- Al-site Ta at the [1-10] symmetric tilt Σ3 (111) grain boundary in CsCl-type NiAl, substituting on the most compressed Al site, one solute atom per 0.57 nm²: r2SCAN (remark: not checked against measurements) energy of the segregated solute minus that of the solute on a substitutional site in bulk NiAl 0.11 eV